Simulation summary

According to r2SCAN, CaYPd₅As₂ [P4/mmm] has a ΔHf of -0.78 eV per atom.
At the r2SCAN level, Co₅Al [Cmmm] shows a ΔHf of -0.11 eV per atom.
According to r²SCAN+rVV10, C₉H₈Cl₂O [P2₁/c] has a ΔHf of -0.17 eV per atom.
At the r²SCAN+rVV10 level, Co(CH₄N₂S)₂(SCN)₂ [P-1] shows a ΔHf of -0.16 eV per atom.
According to r²SCAN+rVV10, Tl₂Ce₂NpS₆ [C2/m] has a ΔHf of -1.69 eV per atom.
According to r2SCAN, Rb₂PbPu₃O₁₂ [R-3m] has a ΔHf of -2.30 eV per atom.
At the r²SCAN+rVV10 level, Rb2KAlP2 [Ibam] shows a ΔHf of -0.63 eV per atom.
At the r2SCAN level, NdMoBO₆ [P2₁/c] shows a ΔHf of -2.79 eV per atom.
At the r2SCAN level, Cs₂PaW₃O₁₂ [R-3m] shows a ΔHf of -2.65 eV per atom.
According to r2SCAN, LaAgAl₄ [C2/m] has a ΔHf of -0.30 eV per atom.
At the r2SCAN level, La₁₂MgAl₃ [P4/mmm] shows a ΔHf of -0.17 eV per atom.
According to r²SCAN+rVV10, C₅H₁₃NO [P2₁/c] has a ΔHf of -0.30 eV per atom.
At the r2SCAN level, LiBaPuS₃ [Cmcm] shows a ΔHf of -2.12 eV per atom.
At the r2SCAN level, Rb₄BiPu₃O₁₂ [I4/mmm] shows a ΔHf of -2.41 eV per atom.
At the r2SCAN level, V₂FeRh [Pmma] shows a ΔHf of -0.18 eV per atom.
According to r2SCAN, KZnScF₆ [Imma] has a ΔHf of -3.42 eV per atom.
At the r²SCAN+rVV10 level, SrAgMnTe₃ [P2₁/m] shows a ΔHf of -0.82 eV per atom.
At the r2SCAN level, Ti₄Fe₃Co₂ [P-3m1] shows a ΔHf of -0.26 eV per atom.
At the r²SCAN+rVV10 level, Cs₃ThPu₂Te₆ [C2/m] shows a ΔHf of -1.48 eV per atom.
According to r2SCAN, Ra₂AcSbO₆ [R-3] has a ΔHf of -2.76 eV per atom.
At the r2SCAN level, Mg₂ZrCu [I4/mmm] shows a ΔHf of -0.08 eV per atom.
At the r2SCAN level, MnGa [I4₁/amd] shows a ΔHf of -0.21 eV per atom.
According to r2SCAN, LiPb₂IO₆ [C2/m] has a ΔHf of -1.09 eV per atom.
According to r2SCAN, BeCr₂Se₄ [Fd-3m] has a ΔHf of -0.86 eV per atom.
At the r2SCAN level, RbK₂ScV₂O₈ [P-3m1] shows a ΔHf of -2.79 eV per atom.
At the r2SCAN level, Ti₈Bi [I4/mmm] shows a ΔHf of -0.06 eV per atom.
At the r²SCAN+rVV10 level, CaV₂F₁₂ [P-1] shows a ΔHf of -3.24 eV per atom.
According to r2SCAN, LaScPd₂Ga₂ [P-3m1] has a ΔHf of -0.90 eV per atom.
At the r2SCAN level, SrAg₂TiF₈ [P2/m] shows a ΔHf of -2.95 eV per atom.
According to r2SCAN, Pd8Ga2Ge [Immm] has a ΔHf of -0.47 eV per atom.
At the r2SCAN level, Ca₂Pd₁₂As₇ [P-3] shows a ΔHf of -0.60 eV per atom.
At the r2SCAN level, Ba₅RhAu₂ [C2/c] shows a ΔHf of -0.48 eV per atom.